Computed values

interstitial H near the a-HfO$_2$/a-Al$_2$O$_3$ interface, distance to interface 1 = 2.7 Å, in a-HfO$_2$, CN(O) = 1 at q = +1, CN(Hf) = 2 at q = -1; HSE (remark: one site in one model; shallow levels aren't counted; includes a wider rearrangement of the stack; its depth differs with its charge); equilibrium charge state for E$_F$ = E$_{VBM}$ of a-HfO$_2$: 1 e; most stable charge state when E$_F$ lies at the CBM of a-HfO$_2$: -1 e
interstitial H near the interface of amorphous HfO2 on amorphous SiO2, 0.8 Å into the amorphous HfO2 from interface 1, bonded to 1 O at charge +1, bonded to 2 Hf at charge -1; HSE (remark: one site in one model; shallow levels aren't counted); equilibrium charge state for E$_F$ = E$_{VBM}$ of a-HfO$_2$: 1 e; most stable charge state when E$_F$ lies at the CBM of a-HfO$_2$: -1 e